Calculated properties

At the r²SCAN level, TaGeSb(100) surface (#129) (5.6-Å-thick slab) shows a mean distance to the nearest neighbour of 2.706 Å, a distance between the film's outermost nuclei of 3.932 Å and a shortest distance between two atoms of 2.590 Å.
According to r²SCAN, CdHg2Te3(100) surface (#119) (4.6-Å-thick slab) has a mean distance to the nearest neighbour of 2.763 Å, a distance between the film's outermost nuclei of 2.910 Å and a shortest distance between two atoms of 2.762 Å.
According to r²SCAN, α-VIr(100) surface (5.8-Å-thick slab) has a mean distance to the nearest neighbour of 2.367 Å, a distance between the film's outermost nuclei of 4.963 Å and a shortest distance between two atoms of 2.240 Å.
According to r²SCAN, Mg3Au2Ag2(10-11) surface (#166) (11.7-Å-thick slab) has a mean distance to the nearest neighbour of 2.737 Å, a distance between the film's outermost nuclei of 10.79 Å and a shortest distance between two atoms of 2.640 Å.
According to r²SCAN, germanium carbide(11-20) surface (#187) (8.0-Å-thick slab) has a mean distance to the nearest neighbour of 1.799 Å, a distance between the film's outermost nuclei of 6.673 Å and a shortest distance between two atoms of 1.327 Å.
According to r²SCAN, TaRh3(10-10) surface (#194) (9.5-Å-thick slab) has a mean distance to the nearest neighbour of 2.646 Å, a distance between the film's outermost nuclei of 7.851 Å and a shortest distance between two atoms of 2.590 Å.
At the r2SCAN+D3(BJ) level, an ultrathin sheet of TaGeTe4 (#36) (thickness of 2 layers) shows a mean distance to the nearest neighbour of 2.755 Å, a height between the outermost atoms of 15.35 Å and a mean spacing of the layers of 8.129 Å.
According to r²SCAN, Mg5Rh4In(110) surface (#123) (4.4-Å-thick slab) has a mean distance to the nearest neighbour of 2.649 Å, a distance between the film's outermost nuclei of 3.129 Å and a shortest distance between two atoms of 2.552 Å.